beta-LiPb (#221), (110) slab, d$_{slab}$ = 7.6 Å by DFT-PBEsol (remark: doubtful: it includes the strain energy of another functional's geometry) → surface formation energy 0.57 J m-2
α-V$_2$O$_5$, (010) slab, d$_{slab}$ = 17.5 Å by DFT-PBEsol → surface formation energy 0.70 J m-2
rutile SnO$_2$, (001) slab, d$_{slab}$ = 8.0 Å by rigid-ion Morse (force field) → surface formation energy 2.57 J m-2
RuCoSi4 (C2/m), (110) surface, 10.7 Å film by DFT-PBE (remark: doubtful: it includes the strain energy of another functional's geometry) → surface formation energy 1.73 J m-2
PdGa$_2$Al$_2$Ge (#160), (11$\bar{2}$0) slab, d$_{slab}$ = 4.3 Å by DFT-PBE (remark: doubtful: it includes the strain energy of another functional's geometry) → surface formation energy 0.79 J m-2
NiAl3 (Pnma), (010) surface, 7.3 Å film by EAM (force field) → surface formation energy 1.44 J m-2
Mg$_2$Cu (#70), (010) slab, d$_{slab}$ = 4.5 Å by DFT-PBEsol → surface formation energy 1.05 J m-2
NiSi2 (Fm-3m), (111) surface, 6.2 Å film by vdW-DF-cx → surface formation energy 1.45 J m-2
TiS (#187), (11$\bar{2}$0) slab, d$_{slab}$ = 11.2 Å by PW91 (remark: doubtful: it includes the strain energy of another functional's geometry) → surface formation energy 1.73 J m-2
RbPb2AsBr2 (P-6m2), (11-20)-oriented surface, t_film = 4.3 Å by MACE-MPA-0 (machine-learned potential) → surface formation energy 0.22 J m-2
SrCu2O3 (Pmmn), (100) surface, 4.0 Å film by DFT-PBE → surface formation energy 0.81 J m-2
CoAg (#187), (11$\bar{2}$0) slab, d$_{slab}$ = 5.3 Å by DFT-PBEsol → surface formation energy 1.37 J m-2
B27 TiSi, (001) slab, d$_{slab}$ = 10.0 Å by vdW-DF-C09 (remark: doubtful: it includes the strain energy of another functional's geometry) → surface formation energy 2.93 J m-2
PtNiGeSi (#11), (010) slab, d$_{slab}$ = 5.4 Å by PET-OMat-S (machine-learned potential) → surface formation energy 1.29 J m-2
HfWO$_4$ (#4), (001) slab, d$_{slab}$ = 5.2 Å by PET-MAD-S 1.6 (machine-learned potential) → surface formation energy 2.29 J m-2
CuGaTe2 (R-3m), (11-20) surface, 8.1 Å film by PET-OMat-S (machine-learned potential) → surface formation energy 0.28 J m-2
ZrN (#194), (10$\bar{1}$0) slab, d$_{slab}$ = 11.0 Å by revPBE (remark: doubtful: it includes the strain energy of another functional's geometry) → surface formation energy 1.39 J m-2
InAlGa2P4 (Cm), (010) surface, 9.9 Å film by DFT-r2SCAN (remark: doubtful: it includes the strain energy of another functional's geometry) → surface formation energy 0.76 J m-2
TaMnSi4 (C2/m), (100) surface, 11.7 Å film by DFT-PBEsol (remark: doubtful: it includes the strain energy of another functional's geometry) → surface formation energy 1.81 J m-2
PtPdSi$_2$ (#11), (010) slab, d$_{slab}$ = 3.6 Å by SevenNet-l3i5 (machine-learned potential) → surface formation energy 1.08 J m-2
Sc$_3$Ga$_2$N$_5$ (#139), (110) slab, d$_{slab}$ = 8.8 Å by PET-OMAD-S (machine-learned potential) → surface formation energy 1.08 J m-2
ScCdInO$_4$ (#160), (11$\bar{2}$0) slab, d$_{slab}$ = 3.4 Å by DFT-PBE (remark: doubtful: it includes the strain energy of another functional's geometry) → surface formation energy 0.92 J m-2
IrCoSi2 (P21), (100) surface, 13.7 Å film by DFT-PBEsol → surface formation energy 2.55 J m-2
rutile TiO2 (P42/mnm), (001) surface, 5.9 Å film by DFT-r2SCAN (remark: doubtful: it includes the strain energy of another functional's geometry) → surface formation energy 1.22 J m-2; vs expt.: TiO2 (rutile, P42/mnm): mean surface energy = 2.2 J/m² (surface enthalpy)